Simulation summary

Compound, Symmetry, Functional, Mass density [g/cm^3], ΔE vs. competing phases [meV/atom], E_coh [eV atom⁻¹]
monoclinic Rb8Ag2WS8, C2, r²SCAN, 3.24, 41, 3.33